First-principles data

[DFT-PBE] trigonal In₂HfMnSi₂ (P-3m1, no. 164): formation energy = 0.24 eV/atom
[DFT-PBE] hexagonal La₂Al₂I (P6₃/mmc, no. 194): formation energy = -0.85 eV/atom
[revPBE+D3(BJ)] fluorite MgF₂: formation energy = -3.32 eV/atom [measured: MgF2 (sellaite, P42/mnm): formation enthalpy -1124.2 kJ/mol (298.15 K)]
[DFT (LDA)] CaAl2ZrO6 (R32) (remark: doubtful: it includes the strain energy of another functional's geometry): formation energy = -3.44 eV/atom
[rSCAN] α-ZrSi (Pnma) (remark: doubtful: it includes the strain energy of another functional's geometry): formation energy = -1.00 eV/atom [measured: formation enthalpy -37 kcal/mol, or -0.802 eV/atom (FeB type, 298 K)]
[DFT-PBE] hexagonal Al₃Nb₃N₈ (P-6, no. 174): formation energy = -1.15 eV/atom
[DFT-PBE] orthorhombic VMn₂Al₄ (Cmmm, no. 65): formation energy = -0.11 eV/atom
[DFT-PBE] orthorhombic Au₅PdSn₂ (Pmm2, no. 25): formation energy = -0.14 eV/atom